Compound; System; Functional; Remark; Quadrupole coupling C_Q of ¹⁷O [MHz]; Field-gradient asymmetry η
amorphous InGaZnO4; "O atom (bonded to 1 In and 2 Ga; 2.42 Å from the defect) at an O vacancy (charge +2; the missing O was bonded to 2 In and 1 Zn; nearest metals Zn at 2.1 Å, In at 2.2 Å, In at 2.4 Å, Ga at 3.1 Å and Ga at 3.4 Å)"; DFT-r2SCAN; "such values missed their lab check; a learned potential made the glass"; 5.08; 0.68